Calculated properties

crystal, case, theory, remark, "log10 of the permeability in mol/(m s Pa) (dilute gas, 25 °C, median over 5 cells)"
glassy SiO2 of low density, one HCl molecule, transition-state theory on r2SCAN on r2SCAN+rVV10 geometries, "not checked against measurements; the glass is a bond-switching model; may hold only below about 10^5 Pa; uncertain by an order of magnitude or more; a real film may be far more permeable; in some cells the top is approximate, as no saddle converged", -18.4